{"compound": "hexagonal FeCo5", "space_group": "P-62m, no. 189", "method": "MACE-MPA-0 (machine-learned potential)", "volume [Å³/atom]": 11}
{"compound": "orthorhombic AlVO4 (aluminium orthovanadate)", "space_group": "Cmcm, no. 63", "method": "HSE06", "electron effective mass [m_e]": 2.26}